First-principles data

- Ti occupying an interfacial Si site in the coincidence-matched Si-terminated CoSi2(111)/N-terminated WC-type TaN(0001) heterostructure, substituting on the most open Si site, one solute atom per 0.86 nm², matched at 7:12 surface cells, rotated by 10.9°, TaN strained by -2.2% and -2.2%: DFT (r2SCAN) (remark: not checked against measurements; an idealized interface, with no sites tried inside the TaN; a lower structure may exist; the clean interface may be only metastable) segregation energy from a substitutional site in bulk CoSi2 (negative if bound) -0.51 eV
- Cu-for-Si substitution at the Ti(0001)/Si-terminated CoSi2(111) CSL interface, one solute per 0.86 nm² of interface, lattice-matched at 7:12 surface cells with a 10.9° twist, mismatch strain of -2.2% and -2.2% taken up by Ti: RPBE (remark: not checked against measurements; an idealized interface, with no sites tried inside the Ti; the partner has distorted; the interface was relaxed in a higher electronic state) segregation energy from a substitutional site in bulk CoSi2 (negative if bound) (most stable site) -0.23 eV
- S substituting for Co at the coincidence interface of Si-terminated CoSi2(111) with N-terminated wurtzite AlN(000-1), substitutional solute on the Co sublattice at 1.4 Å from the interfacial plane, 1.10 nm² per solute, 9:13 supercell matching, rotation 13.9°, in-plane strain in AlN of 0.7% and 0.7%: DFT (r2SCAN) (remark: not checked against measurements; an idealized interface, with no sites tried inside the AlN; the solute relaxes over 1 Å off that site) segregation energy from a substitutional site in bulk CoSi2 (negative if bound) -0.70 eV
- Sn-for-Si substitution at the Ru(0001)/Si-terminated CoSi2(111) CSL interface, one solute per 0.86 nm² of interface, lattice-matched at 7:13 surface cells with a 5.2° twist, mismatch strain of 2% and 2% taken up by Ru: RPBE (remark: not checked against measurements; an idealized interface, with no sites tried inside the Ru) segregation energy from a substitutional site in bulk CoSi2 (negative if bound) (most stable site) -0.55 eV